DFT results

Task: estimate the r2SCAN+rVV10 with HSE06 band edges result for I4/mmm Ba4Sb2O(101) on P-421m BaTe3(101), fit 2.
Answer: valence band offset E_v(Ba4Sb2O) − E_v(BaTe3) 0.947 eV and conduction band offset E_c(Ba4Sb2O) − E_c(BaTe3) 0.521 eV

Q: What does r2SCAN+rVV10 with HSE06 band edges give for the cubic BaTe(100)/cubic Rb3AuO(100) heterojunction?
A: The valence band offset E_v(BaTe) − E_v(Rb3AuO) is 0.474 eV and the conduction band offset E_c(BaTe) − E_c(Rb3AuO) is 1.55 eV.